Computed values

BEEF-vdW run on Zn5S4Te (space group No. 82) finished: hole mass (harmonic mean over directions) = 0.378 m_e
r2SCAN+SOC run on cesium rubidium copper antimonide (Cs4RbCuSb2) (space group No. 166) finished: hole mass (harmonic mean over directions) = 1.089 m_e
r2SCAN run on Ti3Pt2NiSi3 (space group Imm2) finished: hole mass (harmonic mean over directions) = 1.139 m_e
r2SCAN+D3(BJ) run on Sn3S4Se2 (space group No. 146), freestanding sheet, 2 layers finished: hole mass (harmonic mean over directions) = 0.524 m_e
LDA run on γ-tin(IV) nitride (remark: doubtful) finished: hole mass (harmonic mean over directions) = 0.828 m_e
r2SCAN+rVV10 run on hafnium tin sulfide (HfSnS4) (space group No. 15) finished: hole mass (harmonic mean over directions) = 0.998 m_e
rev-vdW-DF2 run on gallium aluminum indium selenide (Ga2AlInSe6) (space group No. 8) finished: hole mass (harmonic mean over directions) = 0.645 m_e, energy of mixing from GaAlSe3 and GaInSe3 in the Cmc21 structure = 5.099 meV/atom
r2SCAN run on ZrSnSSe3 (space group No. 6) (remark: doubtful) finished: hole mass (harmonic mean over directions) = 0.421 m_e
SG4 run on Y2SSeH2 (space group No. 164) finished: hole mass (harmonic mean over directions) = 0.213 m_e
MS0 run on PbSbO2I (space group No. 11) finished: hole mass (harmonic mean over directions) = 1.086 m_e
PBEsol run on Ag4AlGaB2S8 (space group No. 5) (remark: doubtful: it relaxed to a cell whose proportions differ from the given one's by over 8%) finished: hole mass (harmonic mean over directions) = 0.817 m_e, energy of mixing from Ag2GaBS4 and Ag2AlBS4 in the I-4 structure = -0.071 meV/atom
r2SCAN+D3(BJ) run on N2SI2 (space group No. 14), freestanding sheet, 2 layers finished: hole mass (harmonic mean over directions) = 0.810 m_e